DFT-r2SCAN gives orthorhombic TiSn3O8 in Immm ((001) plane strained biaxially by -2%) an average electron effective mass of 1.32 m0.